First-principles data

A surface Ti atom (bonded to 5 N, and to F of the adsorbate; 0.1 Å below the adsorbate-free surface's top heavy atom; one of 2 alike) beside intact adsorbed CH2F2 on clean TiN(100) surface (surface concentration Γ = 0.86 nm⁻²) was studied in RPBE ΔSCF on r2SCAN+rVV10 geometries (remark: its lab check passed, but had no case like this), where its Ti 2p3/2 CLS relative to the substrate component equals 0.06 eV.
Within HISS, a near-interfacial C_i defect in the Al$_{2}$O$_{3}$-on-4H-SiC(0001) structure (depth 0.6 Å in the amorphous Al$_{2}$O$_{3}$ from interface 2 with the C-face (000-1) 4H-SiC, bonds to 1 C and 1 O when charged +2, to 1 Al, 1 C and 1 O when charged -4) (remark: one site in one model; one charge is only metastable; includes a wider rearrangement of the stack; the same calculation in HSE06 missed its lab check) is found to have a (+2/0) charge transition level above the VBM of 4H-SiC of -0.16 eV and a (+1/0) charge transition level above the VBM of 4H-SiC of -1.27 eV.
Within optB88-vdW//rev-vdW-DF2, Ru(EtCp)2 adsorbed on Ru(0001) precovered with 7.5 CO per nm² (supercell area of 1.59 nm²) (remark: the same calculation in rev-vdW-DF2 missed its lab check on clean surfaces) is found to have an adsorption energy (negative values indicate binding) of -1.85 eV and a change in E$_{ads}$ with respect to the pristine surface (positive = less strongly bound) of -0.39 eV.
Within r2SCAN + one-dimensional multiphonon theory with HSE06 coupling, C$_{\mathrm{i}}$–O$_{\mathrm{i}}$ in 4H-silicon carbide (spin magnetic moments of 1 and 0 μB in charge states +1 and 0, respectively) (remark: from an extrapolated curve; such values missed their lab check badly, and real capture can be far faster) is found to have a hole capture cross-section σ$_{p}$ at 300 K via direct multiphonon emission, defect charge q = 0 before capture of 8.5e-17 cm².
aqueous [TiF(OH)$_{3}$(H$_{2}$O)$_{2}$] + H⁺ + e⁻ ⇌ [TiF(OH)$_{2}$(H$_{2}$O)$_{3}$] was studied in PBE0-D3(BJ)/SMD//B3LYP-D4 with 12 explicit outer waters (remark: the method's mean absolute error on like measurements is 0.19 V), where its E°_red (vs. SHE) equals -0.10 V.
A C atom (bonded to O and Ru, and to 3 Co of the surface; one of 2 alike) of intact adsorbed tricarbonyl(1,3-cyclohexadiene)ruthenium on bare (0001)-oriented cobalt surface (surface concentration Γ = 1.19 nm⁻²) was studied in RPBE ΔSCF on r2SCAN+rVV10 geometries (remark: its lab check passed, but had no case like this), where its binding energy of the C 1s photoemission line (zero at the Fermi level, calibrated using one measured line) equals 285.25 eV.
An O atom (bonded to 1 In and 2 Ga; 2.63 Å from the defect) at an O vacancy (charge +2; the missing O was bonded to 2 In and 1 Ga; nearest metals In at 1.7 Å, Ga at 2.1 Å, In at 2.5 Å, Ga at 2.8 Å and Zn at 3.0 Å) in amorphous In-Ga-Zn oxide (In:Ga:Zn = 2:3:1) was studied in r2SCAN (remark: such values missed their lab check; a learned potential made the glass; includes a lasting rearrangement of the glass), where its C_Q (e²qQ/h) of ¹⁷O equals 5.62 MHz and its η (EFG) equals 0.51.
Within r2SCAN, an O atom (bonded to 2 In and 1 Zn; 3.12 Å from the defect) at an O vacancy with one H 3.4 Å away (charge -1; as H on metal; the missing O was bonded to 3 In and 1 Zn; the metals nearest to the vacant site are Zn at 1.6 Å, In at 1.9 Å, In at 1.9 Å, In at 2.8 Å and In at 3.4 Å) in amorphous oxide of In and Zn in the atomic ratio 1:1 (remark: such values missed their lab check; a learned potential made the glass; it may ionize in a larger cell; metals trap two of the electrons, and in HSE06 such forms are almost never as stable as charge +1) is found to have a C_Q (e²qQ/h) of ¹⁷O of -6.04 MHz and a η (EFG) of 0.87.
B$_{\mathrm{Ga}}$–Cd$_{\mathrm{Ga}}$ in wurtzite gallium(III) nitride in No. 186 (lowest-energy structure taken separately for each charge) was studied in DD-r2SCAN (remark: not checked against measurements), where its relaxation volume in charge state -1 with the Fermi level at the valence band maximum equals -4.6 Å³, its relaxation volume (charge state -1, electron reservoir at the CBM) equals -10.6 Å³, its strain derivative of the defect formation energy, dE_f/dε, for biaxial tension in the (001) plane, q = -1, E$_{F}$ at the VBM equals 108 meV/%, its dE_f/dε for uniaxial stress ∥ [100] (ε > 0 in tension, q = -1, E$_{F}$ = E$_{VBM}$, min. over orientations) equals 12 meV/% and its upper limit over orientations of the formation energy vs. tensile strain slope, uniaxial stress along [100], charge -1, Fermi energy at the valence band edge equals 51 meV/%.
Within HSE06-D3(BJ)//r2SCAN+rVV10, the etch step (*O)SiF3 + HCl(g) → *OH + SiClF3(g) (HCl breaking the last Si-O back bond; once the site has reacted with 2 HF; the site also has a dative bond to *NH2) on a-Si$_{2}$N$_{2}$O slab carrying 1.7 NH$_{2}$, 3.4 OH and 3.4 NH per nm² of surface (the Si whose 1.77 Å bond is severed, initially bonded to F (1.64, 1.64, 1.67 Å), N (1.75 Å) and O (1.77 Å), simulation cell of 1.18 nm²) (remark: not checked against measurements; a proton is already shared or passed in the adsorbed state; one patch of a glass that a learned potential made; one site of one small amorphous model; other bonds change too; the reference surface relaxed to a lower form; the surface is metastable, as it has a lower form) is found to have an energy change on adsorption of the intact reactant (negative if bound) of -0.66 eV.
Within rev-vdW-DF2, Hf(NH2)F2(a) → Hf(NH)F2(a) + H(a) on HfN(100)-Hf/N (remark: this method missed its lab check; the barrier may be too low, as DFT didn't follow the whole path) is found to have a forward barrier E$_{a}$,fwd, referenced to the adsorbed reactant of 0.81 eV.
The band of the skeletal bend at CH bonded to two C and Hf (the lower in wavenumber of 2 such; 4 modes per cell) at the reacting site after the step O-H* + HfCp2Cl2 → O-Hf(C5H5)2Cl* + HCl on α-cristobalite SiO$_{2}$(101) slab bearing 4.9 single silanols (≡Si-OH) per square nanometer of surface (1.6 nm² surface cell) was studied in PBEsol (remark: not checked against measurements; the product may have lower forms; rough, from few k-points), where its per-cell infrared absorption intensity summed over x and y in the surface plane equals 29 km/mol.
One H2 molecule in amorphous Hf2Si2O5N2 (at one cell's bottleneck, centred 1.77 Å from the nearest atom of the undisturbed glass, closest contact H to O 1.83 Å) was studied in PBE0-D3(BJ) on r2SCAN+rVV10 geometries (remark: not checked against measurements; a learned potential made the glass; bonds of the glass change; what the saddle joins is unconfirmed; the barrier is only a lower bound for its path), where its gas permeation barrier, taken as the maximum insertion energy along the easiest path through the glass with respect to the free gas equals 1.75 eV and its E$_{a}$ for diffusion (highest transition state on the easiest route through the glass vs. the most stable site) equals 1.75 eV.
A C atom (bonded to 2 H, C and Zn, and to Ta of the surface; one of 2 alike) of intact adsorbed ZnEt2 on bare cubic TaN(100), distorted (coverage 0.65 per nm²) was studied in PBEsol ΔSCF on r2SCAN+rVV10 geometries (remark: its lab check passed, but had no case like this; the thin slab distorts; the surface is metastable, as it has a lower form; the slab is probably too thin, so it may be 0.4 eV off), where its binding energy of the C 1s photoemission line (zero at the Fermi level, calibrated using one measured line) equals 284.74 eV.
the aqueous conversion of [Ti(C2H3O2)2(OH)3]⁻ (distorted octahedral, singlet, ligand bound by 3 carboxyl O) to [TiO(C2H3O2)2(OH)]⁻ (octahedral, singlet, ligand bound by 4 carboxyl O) (balanced by liquid water; ligand, in any protonation state: acetate) was studied in PBE0-D3(BJ)/SMD//B3LYP-D4 with no outer waters (remark: not checked against measurements), where its standard free energy change ΔG° at 25 °C equals -1.5 kJ/mol.
A B atom (in BCl2; bonded to 2 Cl, and to 2 O of the surface) of reacted BCl3 (split into BCl2 (on Al and O) and Cl (on Al)) on bare non-crystalline Al$_{2}$O$_{3}$ (surface concentration Γ = 0.90 nm⁻²) was studied in r2SCAN+rVV10 (remark: one small patch, and a learned potential made the glass; other products may be lower), where its min. B-Cl bond distance equals 1.79 angstrom, its d$_{max}$(B–Cl) equals 2.07 angstrom, its shortest B–O bond length to the surface equals 1.44 angstrom, its longest B–O(surf) bond length equals 1.47 angstrom and its z − z(top heavy atom of the adsorbate-free surface) equals 0.8 angstrom.
Within r2SCAN on HSE06 geometries, an Ag$_{\mathrm{i}}$ center in monoclinic hafnium dioxide (charge 0, spin 1/2, about C1 symmetry, nucleus: O with 3 Hf at 2.03 to 2.15 Å, 2.56 Å from the atom with the most spin) (remark: this charge is never the stable one) is found to have a Voronoi spin population of the atom of 0.055 electrons.
vapor-phase SiHCl insertion into a bond of SiH$_{2}$Cl$_{2}$ producing SiH$_{2}$ClSiHCl$_{2}$ was studied in ωB97X-D3(BJ), where its Hirshfeld charge on the less positive Si at the reaction site in the product equals 0.25 e and its Hirshfeld charge on the more positive Si at the reaction site in the product equals 0.26 e.
An O atom (neighbours Zn at 1.96 Å (which has 4 O), Zn at 2.08 Å (4 O), Zn at 2.08 Å (4 O), In at 2.09 Å (5 O)) in amorphous oxide of In and Zn in the atomic ratio 1:5 (1 eV broadening applied, energies calibrated with the experimental ZnO peak, for defect-free quenched realization 6 after reorganising to a lower-energy structure) was studied in r2SCAN with half a core hole (remark: not checked against measurements; a learned potential made the glass), where its oxygen K-edge photoabsorption cross section at peak 1 of 2 equals 0.76 Mb and its O K-edge absorption cross section at the 2nd of 2 peaks equals 1.22 Mb.
S-covered Mo(211) at a coverage of 16.5 S atoms/nm², starting from the clean surface (0.97 nm² supercell) was studied in r2SCAN+rVV10 (remark: a rebuilt layer, which a real surface needn't reach; from a provisional projection; r2SCAN+rVV10's magnetism here may be an artefact), where its bond-averaged S-Mo ICOHP for added S atoms with Mo coordination number 3 equals -3.22 eV and its avg. S-Mo bond order from ICOBI, added S on 3 Mo equals 0.60.
The reaction H2O(g) → O(surface) + H2(g) on diamond(111), with one H on each top C atom, after adsorbing 9.1 O per nm² (0.88 nm² supercell) was studied in r2SCAN+rVV10 (remark: this method missed its lab check on metals), where its average ΔE of reaction over the coverage range from zero to the present coverage equals 0.64 eV.
near-surface outward diffusion of atomic H in the Si-terminated ZrSi$_{2}$(021) slab (lattice axes ordered c < a < b, the least strongly bound of 9.8 H/nm² adsorbed atoms (6 per cell), the others staying on the surface, from its preferred site 2.58 to 5.16 Å below the surface up to its preferred site in the top 2.58 Å) was studied in BEEF-vdW on rescaled rev-vdW-DF2 geometries (remark: not checked against measurements), where its overall activation barrier E$_{a}$ (not ZPE-corrected) equals 0.26 eV.
Al$_{\mathrm{Si}}$–P$_{\mathrm{Si}}$ in zircon (ZrSiO$_{4}$) (charge +1, spin 1/2, about Cs symmetry, nucleus: O with 1 Si at 1.63 Å and 2 Zr at 2.12 to 2.31 Å, 2.79 Å from the atom with the most spin, mean of 2 alike) was studied in HSE06, where its integrated p spin density inside the atomic PAW sphere equals 0.028 electrons.
an O dangling bond (backed by one Al) with added H near the interface of amorphous Al2O3 on monolayer WSe2 (z = 1.0 Å into amorphous Al$_{2}$O$_{3}$, with z = 0 at interface 2) was studied in r2SCAN+rVV10 (remark: one site in one model; a lower structure may be missing; not checked against measurements), where its binding energy of H relative to a free H atom (positive if bound), charge state 0 before and after binding equals 5.17 eV.
Within LAK on r2SCAN geometries, a Ga atom (bonded to 4 O at 1.82 to 1.89 Å) (the 2nd highest in coupling of 3 such) in amorphous InGaZnO_x (In/Ga/Zn molar ratio 1/2/1) (defect-free, melt-quenched sample 6) (remark: such values missed their lab check; a learned potential made the glass) is found to have a NQCC C_Q for Ga-71 of 13.7 MHz.
Within DD-PBE0 on r2SCAN geometries, interstitial Ni in a-Si:H with 10 at.% H (charge q = -1, E$_{F}$ − E$_{VBM}$ = E$_{g}$/2, mean of the per-cell minimum-energy sites) (remark: not checked against measurements; a learned potential made the glass; an electronic state is unsure; the glass settled further in some cells) is found to have an E$_{sol}$ (ref. free Ni atom) of -4.31 eV.
indium vacancy near the interface of (110)-oriented In$_{0.5}$Ga$_{0.5}$As with Al$_{2}$O$_{3}$ (2.6 Å into the In0.5Ga0.5As from interface 2, the lower (110) face of In0.5Ga0.5As against Al2O3, at a site bonded to 4 As, Fermi level at the VBM of In0.5Ga0.5As, against tetragonal In) was studied in HISS (remark: one site in one model; includes a wider rearrangement of the stack; the defect moves or rebonds away from this site; a charge may be bound only by the small cell; an unsure charge correction; a hybrid's energy for a metal is a doubtful reference; not checked against measurements), where its formation energy (q = -3) equals 3.58 eV.
Interstitial N at the coherent twin boundary on (111) in Au in Fm-3m was studied in PBEsol on rescaled r2SCAN geometries (VASP) (remark: not checked against measurements), where its segregation energy at the lowest-energy site in the fault (negative = bound) equals -0.083 eV.
the complex-formation equilibrium Ce(C$_{2}$O$_{4}$)(H$_{2}$O)$_{7}$⁺ + C$_{2}$O$_{4}$²⁻ = Ce(C$_{2}$O$_{4}$)$_{2}$(H$_{2}$O)$_{4}$⁻ + 3 H$_{2}$O in aqueous medium (ligand, in any protonation state: oxalate) was studied in ωB97M-V/SMD//B3LYP-D4 with 12 explicit outer waters (remark: this method missed its lab check; the method's mean absolute error on like measurements is 2.5 log units), where its log10 of the stability constant at 25 °C equals 3.7 and its Δ$_{r}$G° at 25 °C equals -21.4 kJ/mol.
An Ir$_{\mathrm{Ga}}$ center in zinc blende gallium(III) phosphide (lowest-energy structure taken separately for each charge) was studied in DD-r2SCAN (remark: not checked against measurements), where its relaxation volume in charge state +1 with the Fermi level at the valence band maximum equals -2.6 Å³, its relaxation volume (charge state +1, electron reservoir at the CBM) equals -5.5 Å³, its lowest (most negative or least positive) strain derivative of the formation energy among defect orientations, (001) biaxial tension, charge state +1, Fermi level at the valence band maximum equals -20 meV/%, its maximum dE_f/dε over defect orientations for biaxial tensile strain in the (001) plane, q = +1, E$_{F}$ at the VBM equals 36 meV/%, its dE_f/dε for uniaxial stress ∥ [110] (ε > 0 in tension, q = +1, E$_{F}$ = E$_{VBM}$, min. over orientations) equals -43 meV/% and its upper limit over orientations of the formation energy vs. tensile strain slope, uniaxial stress along [110], charge +1, Fermi energy at the valence band edge equals 23 meV/%.
N on O's site near the interface of amorphous Al2O3 on amorphous InGaZn4O7 (0.3 Å into the amorphous Al2O3 from interface 1, at a site bonded to 1 Al + 1 Ga + 2 Zn) was studied in HISS (remark: one site in one model; a metastable level in HSE06; includes a wider rearrangement of the stack; not converged with the cell's size; the same calculation in HSE06 missed its lab check), where its defect level (+4/+3) above E$_{V}$ of a-InGaZn$_{4}$O$_{7}$ equals 1.96 eV, its defect level (+3/+2) above E$_{V}$ of a-InGaZn$_{4}$O$_{7}$ equals 1.15 eV and its defect level (+1/0) above E$_{V}$ of a-InGaZn$_{4}$O$_{7}$ equals 1.56 eV.
the pre-reaction complex of the gas-phase protolysis WO$_{2}$(OH)Cl + H$_{2}$O → WO$_{2}$(OH)$_{2}$ + HCl (multiplicity: singlet) was studied in ωB97M-V//ωB97X-D3(BJ) (remark: not checked against measurements), where its H(298 K) − ΣH(free reactants, 298 K) equals -43.8 kJ/mol.